Within harmonic transition-state theory on optB88-vdW//rev-vdW-DF2, the reaction CH3CH(CH3)OH* → CH3CH(CH2)OH* + H* on Ir(111) precovered with 2.9 CH2CHCH2 per nm² (1.03 nm² cell) (remark: the same calculation in rev-vdW-DF2 missed its lab check on clean surfaces' barriers; the layer rearranges into a higher form than its reference, and a lower one may exist; may be too fast, as any rise to the separated fragments isn't counted) is found to have a log10 of the forward rate constant in s⁻¹ (200 °C) of 2.9, a log10 of the forward rate constant in s⁻¹ (300 °C) of 4.5 and a log10 of the forward rate constant in s⁻¹ (400 °C) of 5.7.